Computed values

| compound | space group | system | functional | remark | result |
|---|---|---|---|---|---|
| HfTeSe | C2/m | (100)-plane biaxial strain: -1.5% | r2SCAN+D3(BJ) | - | minimum optical phonon frequency ω_min at the Γ point (imaginary modes negative) 59.56 cm-1 |
| Pt2HfSe5Te | P3m1 | (0001)-plane biaxial strain: -0.8% | r2SCAN+D3(BJ) | - | minimum optical phonon frequency ω_min at the Γ point (imaginary modes negative) 19.41 cm-1 |
| BiCu2CsCl6 | R-3 | -3% axial strain in the [0001] direction | DFT (r2SCAN) | - | minimum optical phonon frequency ω_min at the Γ point (imaginary modes negative) 24.08 cm-1; direction-averaged optical dielectric constant 3.339; static refractive index n(0) averaged over directions 1.827; birefringence (ne − no) -0.318 |
| Ga4Sr2BaO9 | R32 | same cell size and shape as BaSr2In4O9 | DFT (r2SCAN) | doubtful | minimum optical phonon frequency ω_min at the Γ point (imaginary modes negative) -257.9 cm-1; direction-averaged optical dielectric constant 4.580; static refractive index n(0) averaged over directions 2.140 |
| RhPt3 | Pm-3m | - | vdW-DF-C09 | - | minimum optical phonon frequency ω_min at the Γ point (imaginary modes negative) 132.2 cm-1 |
| ordered HgSe0.75S0.25 | Amm2 | -4.5% axial strain in the [010] direction | N12 | - | minimum optical phonon frequency ω_min at the Γ point (imaginary modes negative) -32.84 cm-1 |
| BaInGeH | P3m1 | on the lattice of SrInGeH | HISS | - | minimum optical phonon frequency ω_min at the Γ point (imaginary modes negative) 103.5 cm-1 |
| SiHF3 (trifluorosilane) | Cmc2_1 | - | rVV10 | - | minimum optical phonon frequency ω_min at the Γ point (imaginary modes negative) 37.95 cm-1 |